[revTPSS] Al4InAsPSb3 in Cm (remark: doubtful): directionally averaged hole effective mass (harmonic mean) = 0.208 mₑ
[r2SCAN+D3(BJ)] BaO4Br2 in Ccce: volume = 18.7 Å^3/atom